DFT results

tetragonal Ta4N5 (space group I4/m, no. 87)
functional: DFT-PBE
electronic DOS in a window of about ±0.2 eV centered on the Fermi energy: 0.176 states/eV per atom

rhombohedral CoIr (space group R-3m, no. 166), biaxial ε_∥ = -2.4%, (0001) plane
functional: PET-OMat-S (machine-learned potential)
strain energy per atom: 24.35 meV/atom
average in-plane stress (σ_xx + σ_yy)/2 (tensile > 0): -12.88 GPa